the reaction HCOOH* → CHOH* + O* on Rh(111) precovered with 9.9 CO per nm², 1.01 nm² cell
functional: rev-vdW-DF2
remark: not checked against measurements
reaction energy (each species adsorbed separately): 1.08 eV

a-SiO2 with a surface OH coverage of 4.1 per nm², reaction O-H* + HfCpCl3 → O-Hf(C5H5)Cl2* + HCl (HfCpCl3 = trichloro(cyclopentadienyl)hafnium), 1.45 nm² surface unit cell
functional: ωB97M-V//r²SCAN+rVV10
remark: not checked against measurements; one patch of a glass that a learned potential made; the slab has a lower form
reaction energy (from the separated reactants to the adsorbed products): -0.82 eV
reaction energy (from the separated reactants to the separated products): -0.48 eV
desorption energy of the gaseous product: 0.34 eV

reaction Ru(cyclo[CH2CHCHCHCHCH])(cymene)* → Ru(cymene)* + cyclo[CH2CHCHCHCHCH]* on Ru(10-11), cymene: p-cymene
functional: rev-vdW-DF2
remark: this method puts whole depositions too far uphill
reaction energy (each species adsorbed separately): -0.47 eV

elementary step AlH2* → AlH* + H* at the Al/Ni-terminated (110) surface of NiAl
functional: rev-vdW-DF2
remark: this method puts whole depositions too far uphill
reaction energy (each species adsorbed separately): -0.11 eV

W(110) (clean surface), reaction C2H3O2* → C2H3O* + O* at a full inhibitor layer of acetic acid (bound by AcOH → C2H3O2* + ½ H2; 7.4 per nm²), 1.48 nm² surface unit cell
functional: rev-vdW-DF2//r²SCAN+rVV10
remark: r2SCAN+rVV10 missed its lab check on layers' densities and losses; the products may lie far above their lowest places
reaction energy (to the adsorbed products): 1.94 eV

TiN(111) terminated by a full O overlayer where the next N plane would sit, with one H per three O, reaction O-H* + Ru(tmm)(CO)3 → O-Ru(CO)3(tmm·H)* (Ru(tmm)(CO)3 = tricarbonyl(trimethylenemethane)ruthenium) at a full inhibitor layer of trimethoxy(propyl)silane (bound by Si(nPr)(OMe)3 + H* → SiC5H13O2* + CH4O; 1.8 per nm²), less one molecule per cell,, 1.62 nm² surface unit cell
functional: rev-vdW-DF2//r²SCAN+rVV10
remark: not checked against measurements
reaction energy (from the separated reactants to the adsorbed products): -0.47 eV

the reaction CH2CHC(O)CHCHCCH* → CHCHC(O)CHCHCCH* + H* on Mo(110)
functional: RPBE//rev-vdW-DF2
remark: not checked against measurements
reaction energy (each species adsorbed separately): -0.57 eV

elementary step CH2OH* + * → CH2* + OH* on Pt(111)
functional: rev-vdW-DF2
remark: not checked against measurements
reaction energy (each species adsorbed separately): 0.59 eV

CCHCHCHCHC(ads) → CCHCHCHCC(ads) + H(ads) on Ir(111) at an O precoverage of 5.8 nm⁻², 1.03 nm² surface supercell
functional: rev-vdW-DF2
remark: not checked against measurements
reaction energy (each species adsorbed separately): 0.40 eV

the reaction Al(CH3)BrCl* → Al(CH3)Cl* + Br* on Al-terminated Al3Ta(110)
functional: optB88-vdW//rev-vdW-DF2
remark: this method puts whole depositions too far uphill
reaction energy (each species adsorbed separately): 0.40 eV

reaction of adsorbed H2 with adsorbed F to give adsorbed HF and adsorbed H on the (110) surface of IrAl terminated by both Al and Ir
functional: RPBE//rev-vdW-DF2
remark: not checked against measurements
reaction energy (each species adsorbed separately): -0.10 eV

dissociation of adsorbed SiHI into SiH* and I* on Si-terminated Mo3Si(110)
functional: RPBE//rev-vdW-DF2
remark: not checked against measurements
reaction energy (each species adsorbed separately): -0.19 eV

amorphous Al2O3 with 7.2 OH per nm², reaction O-H* + SiH3Cl → O-SiH2Cl* + H2, 1.11 nm² cell
functional: rev-vdW-DF2//r²SCAN+rVV10
remark: not checked against measurements; one patch of a glass that a learned potential made; other bonds change too; the slab has a lower form
reaction energy (from the separated reactants to the adsorbed products): -1.11 eV
reaction energy (from the separated reactants to the separated products): -1.08 eV
desorption energy of the gaseous product: 0.03 eV

SiHBr(a) → SiH(a) + Br(a) step on the C49-TiSi2(021) slab terminated by Si (bulk cell with a < c < b)
functional: RPBE//rev-vdW-DF2
remark: not checked against measurements
reaction energy (each species adsorbed separately): -0.51 eV

decomposition SiH2CH2CHCH2* → SiHCH2CHCH2* + H* over MnP-structured RhSi (011), Si termination, axes b < a < c
functional: optB88-vdW//rev-vdW-DF2
remark: not checked against measurements
reaction energy (each species adsorbed separately): -0.26 eV

the reaction MoNI2* → MoI2* + N* on Mo/N-terminated β-Mo2N(001)
functional: RPBE//rev-vdW-DF2
remark: this method puts whole depositions too far uphill; the program warned about an electronic state
reaction energy (each species adsorbed separately): -0.01 eV

dissociation of adsorbed TiHI3 into TiI3* and H* on Al-terminated Al3Ti(110)
functional: RPBE//rev-vdW-DF2
remark: this method puts whole depositions too far uphill
reaction energy (each species adsorbed separately): 0.31 eV

reaction Ni(CH2CHCH2)(Cp)* → Ni(CH2CHCH2)* + (Cp)* on Ni/Si-terminated NiSi(111)
functional: RPBE//rev-vdW-DF2
remark: this method puts whole depositions too far uphill
reaction energy (each species adsorbed separately): -1.96 eV

cleavage of hydrogen from surface-bound CHNH, with CNH and H both staying adsorbed, on tetragonal MoSi2(112) terminated by silicon
functional: rev-vdW-DF2
remark: not checked against measurements
reaction energy (each species adsorbed separately): -0.09 eV

a-HfO2 with a surface OH coverage of 6.7 per nm², reaction O-H* + Hf(MeCp)2Me(OMe) → O-Hf(MeCp)2(OMe)* + CH4 (Hf(MeCp)2Me(OMe) = methoxo(methyl)bis(methylcyclopentadienyl)hafnium) at a full inhibitor layer of acetylacetone (enol) (bound by Hacac + OH* → C5H7O2* + H2O; 3.3 per nm²), less one molecule per cell,, 1.19 nm² surface unit cell
functional: r²SCAN+rVV10
remark: not checked against measurements; one patch of a glass that a learned potential made; the separated products may be too high
reaction energy (from the separated reactants to the separated products): -0.99 eV

elementary step CH3OH* → CH3O* + H* on the Si-terminated (011) surface of IrSi (axes b < a < c)
functional: RPBE//rev-vdW-DF2
remark: not checked against measurements
reaction energy (each species adsorbed separately): -0.78 eV

Langmuir–Hinshelwood step acac(a) + HCOOH(a) → Hacac(a) + HCOO(a) over Cu(111), Hacac: acetylacetone (enol), acac: acetylacetonate
functional: RPBE//rev-vdW-DF2
remark: not checked against measurements
reaction energy (each species adsorbed separately): -0.59 eV

hydrogenated amorphous silicon carbonitride (SiCN:H) with 39% H (modelled as Si36N22C28H54), reaction Si-C + H2O → Si-OH + H-C of one molecule with one Si-C bond, at one 1.9 Å bond picked as typical, with the attacked Si bonded to 1 N and 3 C, and the leaving C to 1 H and 3 Si at angles of 104°, 110° and 121° to the bond
functional: PBE0-D3(BJ) on r²SCAN+rVV10 geometries
remark: the same calculation in r2SCAN+rVV10 missed its lab check on reaction energies; the glass is a bond-switching model
reaction energy (from the free gas and the empty glass, negative if favourable): 1.13 eV

β-phase Si3N4(0001) covered by 6.0 OH and 6.0 NH per nm², reaction O-H* + Ru(EtCp)2 → O-Ru(EtCp)* + EtCpH (Ru(EtCp)2 = bis(ethylcyclopentadienyl)ruthenium) at a full inhibitor layer of (dimethylamino)trimethylsilane (bound by SiMe3(NMe2) + H* → SiC3H9* + C2H7N; 2.0 per nm²), less one molecule per cell,, 1.50 nm² surface unit cell
functional: r²SCAN+rVV10
remark: not checked against measurements; the slab has a lower form
reaction energy (from the separated reactants to the adsorbed products): 0.08 eV
reaction energy (from the separated reactants to the separated products): 1.80 eV